Simulation summary

glassy 30.1In2O3–52.9SnO2–16.9Al2O3 (mol%) by r2SCAN+rVV10 (remark: a learned potential made the glass; this method failed its lab check; its conductivities tend to be low) -> κ_AF(300 K) 0.790 W/(m K), α(300 K) 0.322 mm²/s